An isolated sheet of monoclinic Bi₂InSb₃Te₉ [Cm] (2 layers) was studied in PET-OMAD-S+D3(BJ) (machine-learned potential), where its energy of cleavage equals 0.8 J/m².

Within PBE+D3(BJ), an isolated sheet of monoclinic NbWS₄ [Pm] (1 layer) is found to have an energy of cleavage of 0.6 J/m².

An isolated sheet of monoclinic ordered Sn₀.₅Ge₀.₅SSe [C2/m] (1 layer) was studied in rev-vdW-DF2, where its energy of cleavage equals 0.3 J/m².

Within r²SCAN+D3(BJ), a sheet of HfSSe [P2/m] (1 layer) is found to have an energy of cleavage of 0.3 J/m².

Within r²SCAN+D3(BJ), a sheet of NbMoReS6 [Cm] (1 layer) is found to have an energy of cleavage of 0.4 J/m².

An isolated sheet of monoclinic ordered PtS₀.₅Se₁.₅ [Pm] (2 layers) was studied in optB88-vdW, where its energy of cleavage equals 0.4 J/m².

Within PBE+D3(BJ), an isolated sheet of CdCl2-type cadmium(II) bromide [R3̄m] (1 layer) is found to have an energy of cleavage of 0.2 J/m².

Within PBE+D3(BJ), an isolated sheet of 1T-titanium diselenide (4 layers) is found to have an energy of cleavage of 0.6 J/m².